At the DFT-r2SCAN level, monoclinic Mg6 N8 Se1 W1 (Pm) shows a formation energy of -0.78 eV per atom.
At the r²SCANh level, rhombohedral Cd4 P3 Rb1 (R$\bar{3}$m) shows a formation energy of -0.31 eV per atom.
At the r²SCANh level, Li2TiV2O6 (C2/m) shows a formation energy of -2.83 eV per atom.
According to r²SCAN+rVV10, C40 TaSi2 (P6422) has a formation energy of -0.49 eV per atom. When it is measured, the formation enthalpy is -28 kcal/mol, or -0.405 eV/atom (C40).
According to DFT-r2SCAN, Li2ZnSiTe4 (I-42m) has a formation energy of -0.61 eV per atom.
According to DFT-r2SCAN, orthorhombic dihafnium sulfide (Pnnm) has a formation energy of -1.07 eV per atom.
At the r²SCAN+rVV10 level, rhombohedral P3 Tl1 Zn4 (R$\bar{3}$m) shows a formation energy of -0.19 eV per atom.
According to DFT-r2SCAN, orthorhombic Ag3 P1 S2 Te2 (Pmn2$_{1}$) has a formation energy of -0.09 eV per atom.